Calculated properties

Compound & Space group & Method & Remark & Result \\
\hline
ordered Na₆ZnSe₀.₅S₃.₅ & P3m1 & r2SCAN & - & hole effective mass (harmonic mean over directions) 0.848 m_0; energy relative to the composition-weighted average of Na₆ZnSe₄ and Na₆ZnS₄ in their P63mc forms 1.609 meV per atom \\
ordered Zn₀.₂₅Cd₀.₇₅S₀.₇₅Se₀.₂₅ & Amm2 & PBE & - & hole effective mass (harmonic mean over directions) 0.270 m_0; Hill shear modulus 19.31 GPa; Hill-averaged Young's modulus 51.76 GPa; highest phonon frequency at q = 0 for the cell used in the calculation 284.6 1/cm; energy relative to the composition-weighted average of Zn₄S₃Se and Cd₄S₃Se in their Amm2 forms 6.175 meV per atom; VRH Poisson's ratio 0.340 \\
AlBiO₆RuTi & R3 & PBE & doubtful & hole effective mass (harmonic mean over directions) 7.090 m_0 \\
Y2Ni2BiSb & R3m & PBE & doubtful: the gap is so narrow that the bands may be inverted & hole effective mass (harmonic mean over directions) 0.204 m_0 \\
CLiNO & Cm & PBEsol & doubtful & hole effective mass (harmonic mean over directions) 2.180 m_0 \\
Al₃As₆Ga₂In & P1 & PBEsol & - & hole effective mass (harmonic mean over directions) 0.125 m_0 \\
ordered Zr₀.₂₅Ti₀.₇₅CoSb & P4̄3m & LAK & - & hole effective mass (harmonic mean over directions) 1.214 m_0 \\
O₆PbSrTi₂ & I4̄2m & LDA & doubtful & hole effective mass (harmonic mean over directions) 1.000 m_0 \\
InN₄Sc₂Y & I4̄m2 & PBEsol & - & hole effective mass (harmonic mean over directions) 0.401 m_0; Hill shear modulus 126.2 GPa; Hill-averaged Young's modulus 309.9 GPa; elastic tensor component C11 340.7 GPa; elastic tensor component C12 109.8 GPa \\
AgCuLi₄Sb₂ & R3m & r2SCAN+D4 & - & hole effective mass (harmonic mean over directions) 0.158 m_0 \\
ordered BTa₀.₅Nb₀.₅O₄ & I4̄m2 & PBEsol & - & hole effective mass (harmonic mean over directions) 1.827 m_0; energy relative to the composition-weighted average of BNbO₄ and BTaO₄ in their I41/amd forms 0.010 meV per atom \\
Na3Cl2Br & P-6m2 & LAK & - & hole effective mass (harmonic mean over directions) 1.206 m_0 \\